Computed values

ordered AlP<sub>0.5</sub>As<sub>0.5</sub> in P-4m2, V<sub>Al</sub><sup>0</sup> center, pure-element reservoirs, 32-atom supercell by PBE+D3(BJ) (remark: doubtful: it includes the strain energy of another functional's geometry) => formation enthalpy 4.73 eV
RuNiGeSi in P21, (001) surface, 13.9 Å film by DFT (PBEsol) => surface formation energy 2.25 J/m2
(11-20) Al<sub>2</sub>AsBi surface in P3m1, film thickness 10.7 Å by DFT (PBE) => surface formation energy 0.33 J/m2
Tl<sub>2</sub>O in R-3m, two-dimensional (2D) nanosheet, 4 monolayers by r2SCAN+rVV10 => EA 3.93 eV